Calculated properties

Sc₄Ag₃NaS₈ in R-3m, no. 166, carriers: holes, per-atom: 0.05 by r2SCAN → superconducting Tc at 0.05 holes/atom (r2SCAN) 3.0 K, Tc (anisotropic, r2SCAN, 0.05 holes/atom) 3.0 K, λ (r2SCAN, 0.05 holes/atom) 0.79, r2SCAN logarithmically averaged phonon energy ħω_log at a doping of 0.05 holes per atom 6.6 meV
InGa7N8 in P3m1, carriers: holes, per-atom: 0.05 by r2SCAN → superconducting Tc at 0.05 holes/atom (r2SCAN) 0.2 K, Tc (anisotropic, r2SCAN, 0.05 holes/atom) 3.4 K, λ (r2SCAN, 0.05 holes/atom) 0.31, r2SCAN logarithmically averaged phonon energy ħω_log at a doping of 0.05 holes per atom 25.2 meV